DFT results

Within optB88-vdW, tetragonal NaBaAgHfS4 (space group P-42c) is found to have a calculated min. direct gap of 1.692 eV.
Within HSE06, rhombohedral HgZn3S2Se2 (space group R3m) (+1% equibiaxial strain in (0001)) is found to have a calculated min. direct gap of 1.173 eV, an energy relative to the unstrained structure of 1.472 meV/atom and a mean in-plane normal stress in the tension-positive convention of 1.135 GPa.
Sn3Zr2SSe9 (space group P3m1) (-1.5% uniaxial strain along [11-20]) was studied in r²SCAN+D3(BJ), where its calculated min. direct gap equals 1.050 eV.
Within PBEsol, tetragonal ScPb2PO6 (space group P4/mmm) is found to have a calculated min. direct gap of 0.660 eV.